Calculated properties

Q: What does GGA-PBEsol give for Co substituting for Cu in NiCu (space group P$\bar{6}$m2, No. 187) (x_Co = 12.5%) (remark: doubtful)?
A: The net spin moment of the cell is 4.362 μB.

Task: estimate the GGA-PBEsol result for a (100)-oriented surface of CaBe2Ge2-type LaNi$_2$As$_2$ (d$_{slab}$ = 4.2 Å).
Answer: surface energy 1.06 J/m²

Q: What does GGA-PBE give for a (11$\bar{2}$0)-oriented surface of CoNiSi$_4$ (space group R$\bar{3}$m, No. 166) (d$_{slab}$ = 5.7 Å) (remark: doubtful: it includes the strain energy of another functional's geometry)?
A: The surface energy is 1.65 J/m².

Task: estimate the GGA-PBEsol result for a slab cut parallel to the (101) plane of Ni$_2$TlS$_2$ (about 7 Å thick, with oxygen in place of the outermost sulfur).
Answer: density of states within about 0.2 eV of the Fermi level 0.936 states/eV per atom, spin polarisation near the Fermi level -32.67 % and largest spin moment on one atom 0.276 μB

Q: What does GGA-PBEsol give for a neutral S vacancy in CsGaS$_2$-mC16 (32-atom supercell, referenced to the pure elements)?
A: The formation energy is 2.35 eV.

Task: estimate the GGA-PBEsol result for the (001) surface of B-Ta2O5 (space group C2/c) (13.4 Å film).
Answer: ionization energy 8.45 eV

Task: estimate the GGA-PBEsol result for GeSi7 (space group R3).
Answer: lattice constant a 9.409 Å and lattice constant c 5.749 Å

Q: What does GGA-PBE give for a (100) film of ScInN2 (about 10 Å thick ({110} on the underlying cubic axes), with Al for the outermost Sc)?
A: The work function is 5.01 eV.

Q: What does LDA give for WAu$_3$ (space group Fm$\bar{3}$m, No. 225) (remark: doubtful)?
A: The density of states within about 0.4 eV of the Fermi level is 0.866 states/eV per atom.

Task: estimate the GGA-PBEsol result for a neutral B interstitial in HfZrCN (space group P4/mmm) (32-atom cell, from the pure elements).
Answer: formation energy 4.20 eV

Task: estimate the rev-vdW-DF2 result for a (010)-oriented surface of PtPdSi$_2$ (space group P2$_1$/m, No. 11) (d$_{slab}$ = 7.1 Å) (remark: doubtful: it includes the strain energy of another functional's geometry).
Answer: surface energy 1.74 J/m²

Q: What does GGA-PBE give for the (001) surface of scheelite-type SrMoO4 (space group I41/a) (9.1 Å film)?
A: The surface energy is 0.38 J/m².

Q: What does LDA give for a neutral C vacancy (next to 4 Sc and 2 Zr) in ScZr$_2$C$_3$ (space group I4/mmm, No. 139) (30 atoms/cell)?
A: The mean outward shift of the defect site's first shell of neighbours is 0.133 Å and the largest shift of a host atom is 0.145 Å.

Q: What does HSE06@PBE give for MgCd2Te3 (space group I-4m2)?
A: The calculated band gap is 1.87 eV.

Q: What does GGA-PBE give for gallium arsenide (space group P$\bar{3}$m1, No. 164)?
A: The density of states within about 0.4 eV of the Fermi level is 0.476 states/eV per atom.

Task: estimate the SevenNet-0 (machine-learned potential) result for MgCdZn$_4$O$_6$ (space group P3m1, No. 156).
Answer: elastic constant C44 26.39 GPa